Simulation summary

Compound & Space group & Functional & Result & experimental value \\
\hline
SmMnCoSiC & C2/m & PBEsol & density 7.58 g/cm³; DOS at the Fermi level 0.40 per eV per atom & - \\
BaCo$_2$O$_3$ & Imm2 & r2SCAN+U+rVV10 & density 5.84 g/cm³ & - \\
K$_2$LiLuSb$_2$ & P$\bar{4}$m2 & r2SCAN & density 4.20 g/cm³; energy relative to competing phases -40 meV atom⁻¹; energy of cohesion 2.99 eV/atom & - \\
CaPrAlO4 & I4mm & r2SCAN & density 5.44 g/cm³; energy relative to competing phases 18 meV atom⁻¹ & - \\
yttrium arsenate & P4/nbm & r2SCAN & density 5.43 g/cm³ & YAsO4 (chernovite, I41/amd): density = 4.866 g/cm³ (single crystal, calculated from X-ray cell) \\
LiCoSbO$_4$ & P31m & r2SCAN+U & density 4.88 g/cm³; energy relative to competing phases 158 meV atom⁻¹ & - \\
CaMg2In2N4 & P-3m1 & r2SCAN & density 4.89 g/cm³; energy relative to competing phases 17 meV atom⁻¹; energy of cohesion 3.87 eV/atom; DOS at the Fermi level 0.01 per eV per atom & - \\
KMgAs & P4/nmm & PBE & density 2.79 g/cm³; energy of cohesion 2.47 eV/atom & - \\
SrCrC$_3$I$_4$ & C2/m & r2SCAN+rVV10 & density 4.48 g/cm³; energy relative to competing phases 57 meV atom⁻¹; energy of cohesion 4.64 eV/atom; DOS at the Fermi level 0.00 per eV per atom & - \\
Cs3Cd8Sn & I-4m2 & r2SCAN & density 5.71 g/cm³; energy relative to competing phases 54 meV atom⁻¹; energy of cohesion 1.26 eV/atom; DOS at the Fermi level 0.72 per eV per atom & - \\
MgNiFe₂Te₄ & I4̄2m & r2SCAN & density 5.29 g/cm³; energy of cohesion 3.30 eV/atom; DOS at the Fermi level 0.15 per eV per atom & - \\
HfZr$_2$MoAl$_3$ & P$\bar{6}$m2 & r2SCAN & density 7.04 g/cm³; energy relative to competing phases 158 meV atom⁻¹; energy of cohesion 5.19 eV/atom; DOS at the Fermi level 0.46 per eV per atom & - \\
Sc$_2$CuP$_2$ & P6$_3$/mmc & PBE & density 4.27 g/cm³; energy relative to competing phases 26 meV atom⁻¹; energy of cohesion 4.94 eV/atom; DOS at the Fermi level 0.37 per eV per atom & - \\
Li$_3$MnSb$_2$ & Ibam & r2SCAN & density 4.18 g/cm³; energy relative to competing phases 49 meV atom⁻¹; energy of cohesion 2.71 eV/atom; DOS at the Fermi level 0.17 per eV per atom & - \\
half-Heusler LiBeBi & - & r2SCAN & density 6.28 g/cm³; energy of cohesion 2.60 eV/atom & - \\
hollandite KCr$_4$O$_8$ & - & r2SCAN+U & density 4.43 g/cm³; energy relative to competing phases 8 meV atom⁻¹; DOS at the Fermi level 0.22 per eV per atom & - \\